DFT results

Q: What does DFT (PBEsol) give for K2MgI4 (Cmmm)?
A: The density is 3.221 g/cm³, the mean distance to the nearest neighbour is 3.089 Å, the lattice constant a is 10.43 Å, the lattice constant b is 13.67 Å, the lattice constant c is 4.414 Å and the mean distance from the K site to its 6 nearest neighbours is 3.458 Å.

Q: What does sX-LDA give for C5H7Br2N5 (Pnma)?
A: The computed band gap is 3.3 eV.

Q: What does DFT (LDA) give for NpIn3 (Pm-3m)?
A: The elastic Debye temperature is 254.1 K.

Task: estimate the HSE06+BSE result for BeNa2GeS4 (I-4) (at the lattice parameters of BeAg2GeS4).
Answer: binding energy of the lowest direct exciton 0.883 eV, energy of the lowest bright exciton 3.983 eV, onset of strong absorption (10 per μm) 3.900 eV, reflectance at 589 nm 15.40 % and refractive index at 589 nm 2.292